When C$_{12}$H$_{12}$FeN$_{10}$O$_{2}$ [P2$_{1}$/c] is calculated with r²SCAN+rVV10, the computed electronic band gap is 1.48 eV.

We ran r²SCAN on Pd2Ag4Au3 [C2/m] and found that its G-modulus is 35.8 GPa, its modulus of elasticity is 98.7 GPa, its Poisson ratio (ν) is 0.38, its theoretical density is 13.6 g/cc, its B is 136 GPa and its universal elastic anisotropy index is 1.2.

When La$_{3}$Cu$_{3}$Zn [Cmcm] is calculated with r²SCAN, the absorptive part of the interband relative permittivity at 0.5 eV is 122, the absorptive part of the interband relative permittivity at 0.75 eV is 76, the absorptive part of the interband relative permittivity at 1 eV is 57, the absorptive part of the interband relative permittivity at 1.25 eV is 41, the absorptive part of the interband relative permittivity at 1.5 eV is 29 and the absorptive part of the interband relative permittivity at 2 eV is 17.

We ran r²SCAN+rVV10 on AgHgSBr [Pmma] and found that its theoretical density is 6.70 g/cc. Experimentally, AgHgSBr (orthorhombic) has a density of 6.59 g/cm³ (X-ray density).